compound, symmetry, case, method, remark, result
clean adatom-covered Si(111)-(2×2) surface, -, "reaction H2Se(g) → SeH* + H* (dissociative adsorption; SeH goes to the Si adatom and H to the Si rest atom) at an adatom and the nearest rest atom (bare Si and bare Si), surface cell area 1.54 nm²", RPBE//r²SCAN+rVV10, not checked against measurements; its electronic state is in doubt; the surface has already gained unpaired spins, E_ads of the unreacted molecule (negative = bound) 0.21 eV
beta-gallium oxide, -, "pair made of substitutional Mg on the Ga site and substitutional S on the O site, charge +3, on the O site with 3 Ga at 1.84 to 1.94 Å and the Ga site with 6 O at 1.94 to 2.07 Å, atom: S with 2 O at 1.60 to 1.61 Å, 1 Ga at 2.37 Å and 1 Mg at 2.50 Å, part of the defect", r²SCAN ΔSCF, "such values missed their lab check, which had only other elements", S 2p binding energy minus that of sulfur substituting for oxygen in charge state 0 5.66 eV; initial-state contribution to the S 2p core-level shift relative to substitutional S on the O site in charge state 0 5.25 eV; final-state component of the S 2p CLS (vs. S_O with q = 0) 0.41 eV
Ge4SeS3, P-1, "interstitial P, an ordered alloy", r²SCAN+rVV10, -, "net atomic charge of P from Bader analysis, defect charge state +3 0.66 e; net atomic charge of P from Bader analysis, defect charge state +1 -0.03 e; net atomic charge of P from Bader analysis, defect charge state -1 -0.08 e"
bare AlN (10-10) substrate, -, "Cl atom (in Cl3Ti; bonded to Ti, and to Al of the surface; Cl-Ti 2.55 Å, Cl-surface Al 2.26 Å) of the adsorbed product of the step TiCl4 → TiCl3* + Cl*, coverage = 1.08/nm2", r²SCAN on r²SCAN+rVV10 geometries, the product may have lower forms, "Cl Bader charge (ground state) -0.77 e; net Bader charge of the core-ionized chlorine atom, core-hole charge included -0.03 e; screening electrons gained by the adsorbate with the core hole (Bader count, which overstates charge transfer) 0.21"
an O vacancy with added 2 H near the interface of amorphous Al2O3 on SnO(001), -, 1.1 Å into the amorphous Al2O3 from interface 1, HISS, one site in one model; not checked against measurements, "passivation energy referenced to molecular H2 (negative = exothermic, EF at mid-gap of SnO) -1.09 eV"
niobium-doped 2H-MoTe2 (P63/mmc) at a doping concentration of 1.6×10²¹ cm⁻³ (12.5% of Mo sites), -, "bulk layered structure, periodically repeated neutral impurities, r2SCAN+rVV10 lattice of the pure host, spin-orbit coupling not included", TASK on r²SCAN+rVV10 geometries, not checked against measurements, "ε̄_d(maj) − EV of the Nb d level in the conduction band, majority spin 2.31 eV; bottom of the majority-spin niobium d band within the conduction band above the valence-band edge 2.05 eV; E_top − E_VBM of the majority-spin Nb d resonance in the conduction band 2.55 eV; occupation of the Nb d level in the conduction band in the majority-spin channel 0.0 %; Nb-projected weight of the spin-majority Nb d states in the conduction band 40 %"
non-crystalline In-Zn oxide of metal composition In:Zn = 1:2, -, "Zn atom (bonded to 4 O and 1 H; to 5 O without the defect; 1.94 Å from the defect) at an O vacancy holding one H (charge -1; as H on metal; the missing O was bonded to 2 In and 2 Zn; nearest metals In at 1.9 Å, Zn at 2.1 Å, Zn at 2.1 Å, In at 2.2 Å and Zn at 3.5 Å)", r²SCAN, "not checked against measurements; a learned potential made the glass; it may ionize in a larger cell; metals trap two of the electrons, and in HSE06 such forms are almost never as stable as charge +1; without the cell's charged background, about 0.2 eV higher per unit of positive charge; with the core hole its sign may differ", "Zn 1s binding energy shift without final-state effects, relative to the Zn average in the defect-free film -0.09 eV; change in the atom's initial-state Zn 1s binding energy on introducing the defect 0.62 eV"
W monomer on Cu(111) with a quarter of the first-layer atoms replaced by Ga, -, -, r²SCAN+rVV10, functionals disagree on its spin; the added element's arrangement is assumed, "adatom–Cu bond length (shortest) at the lowest-barrier diffusion transition state 2.40 angstrom; perpendicular height at the transition state for the most favourable hop, referenced to the clean surface's highest atom 1.77 angstrom; Bader charge at the transition state of the lowest-barrier hop 0.23 e; absolute Hirshfeld spin moment of the adatom at the saddle point of the easiest hop 3.51 μ_B"
substitutional N on an O site with added F near the amorphous Al2O3/amorphous InGaZnO4 interface, -, "a-InGaZnO4 side of interface 1, d = 6.5 Å", TASK, one site in one model; the glass itself may hold the carrier; includes a wider rearrangement of the stack; the same calculation in HSE06 missed its lab check, "ε(+2/+1) − E_VBM, a-InGaZnO4 1.88 eV"
zirconium silicate, No. 141, substitutional Sr on the Si site, HSE06, the host's gap may be too narrow, ε(0/2-) − Ev 2.52 eV; Ec − ε(0/2-) 3.93 eV
"Si0.5Ge0.5(100), dimers OH-terminated on Si and H-terminated on Ge, alternating sides along the row", -, "those unreacted Ge-H bonds that were held in place (3 per cell) around the step O-H* + Hf(NMe2)4 → O-Hf(NMe2)3* + HNMe2, 1.2 nm² supercell", finite-field PBEsol, not checked against measurements; one random arrangement of the alloy; the product may have lower forms; each bond is taken as a local mode, total IR intensity of their stretching modes after the reaction step (electric field normal to the surface) 63 km/mol
"atomic hydrogen on η2-CuAl(001) with Al/Cu termination, b < c < a axis convention", -, 1.23 nm² surface supercell, RPBE//rev-vdW-DF2, not checked against measurements; lies above a mixture of thinner and denser layers in rev-vdW-DF2, "adlayer formation energy per adsorbate at 10.6/nm², with gas-phase H2 as the reference state 0.12 eV"
non-crystalline In-Ga oxide of metal composition In:Ga = 1:2, -, "In atom (bonded to 5 O; to 6 O without the defect; 3.42 Å from the defect) at interstitial H (charge +1; as a hydroxyl; nearest metals Ga at 2.3 Å, Ga at 2.4 Å, In at 2.8 Å, Ga at 3.0 Å and Ga at 3.0 Å)", r²SCAN, "such values missed their lab check, which had only other elements; a learned potential made the glass", ¹¹⁵In NMR quadrupolar coupling parameter C_Q -238 MHz; asymmetry parameter η of the electric field gradient tensor 0.57
interstitial O near the interface of SiO2 on GaN(1-100), -, "0.5 Å into the amorphous SiO2 from interface 1, bonded to 2 Si at charge 0, bonded to 2 Si at charge -2, Fermi level at the VBM of GaN, against O2 molecules", r²SCAN, one site in one model; the defect moves or rebonds away from this site; not checked against measurements, defect formation energy in charge state 0 -1.42 eV; defect formation energy in charge state -1 1.08 eV
bare (110) face of GaAs with +3.0% strain parallel to the surface, -, "neutral Al atom on Ga's site, surface cell area 1.44 nm²", HSE06-D3(BJ)//r²SCAN+rVV10, r2SCAN+rVV10 missed its lab check, "total-energy difference E_surface layer − E_6th layer 0.23 eV; ΔE_seg from layer 6 to layer 2, negative when the atom prefers layer 2 -0.04 eV; E_seg(6→3), negative = favourable 0.01 eV; segregation energy from the sixth to the fourth atomic layer, negative if favourable 0.00 eV"
"aqueous conversion of [CrO3(H3PO4)] (tetrahedral, singlet, ligand bound by 1 phosphoryl O, protonated at phosphoryl O ×3) to [CrO2(H2PO4)(OH)] (tetrahedral, singlet, ligand bound by 1 phosphoryl O, protonated at phosphoryl O ×2)", -, "balanced by liquid water; ligand, in any protonation state: phosphate", ωB97M-V/SMD//B3LYP-D4 with no outer waters, not checked against measurements, change in standard Gibbs free energy at 25 °C 9.3 kJ/mol